Simulation summary

PBE0-D3(BJ)//ωB97X-D3(BJ) run on gaseous GeCl(NH2), name: amidochlorogermanium (remark: not checked against measurements) finished: IP_vert = 9.84 eV, adiabatic ionization energy = 9.41 eV, vertical electron affinity (VEA) = 0.13 eV, EA (adiabatic) = 0.57 eV, first VDE of the corresponding monoanion = 1.35 eV
HSE06 on r²SCAN geometries run on amorphous In-Zn oxide (In:Zn = 1:5), O atom (neighbours Zn at 1.95 Å (which has 4 O), Zn at 1.96 Å (4 O), Zn at 1.96 Å (3 O), Zn at 2.08 Å (4 O); 2.51 Å from the defect) at interstitial H (charge 0; as H on metal; nearest metals Zn at 1.7 Å, Zn at 1.7 Å, Zn at 2.4 Å, Zn at 2.7 Å and Zn at 2.8 Å) (remark: a learned potential made the glass; this form is never the stable one in HSE06) finished: s contribution to the local spin moment in the PAW sphere = 0.003 electrons, n_p↑ − n_p↓ within the atomic PAW sphere = 0.071 electrons
transition-state theory with Eckart tunneling on PW6B95-D3(BJ)//ωB97X-D3(BJ) run on the gas-phase silylation Ir(acac)(CO)2 + SiH2Cl2 → Ir(SiHCl2)(CO)2 + Hacac, Hacac: acetylacetone (enol), acac: acetylacetonate (remark: not checked against measurements) finished: log10 rate constant (cm3 molecule-1 s-1, 100 °C, high-P limit) = -27.9, log10 rate constant (cm3 molecule-1 s-1, 200 °C, high-P limit) = -25.0, log10 rate constant (cm3 molecule-1 s-1, 300 °C, high-P limit) = -23.1, log10 rate constant (cm3 molecule-1 s-1, 400 °C, high-P limit) = -21.8
HSE06-D3(BJ)//r²SCAN+rVV10 run on clean GaAs(001) beta2(2x4), reaction 2 As (top layer) → As2(g) + a dimer vacancy (desorption of a group V dimer) at the two atoms of one dimer (bare As and bare As), outermost-layer dimer, 2.55 nm² slab cell (remark: not checked against measurements; for the first to leave a perfect terrace) finished: reaction energy ΔE_r to the isolated products = 3.94 eV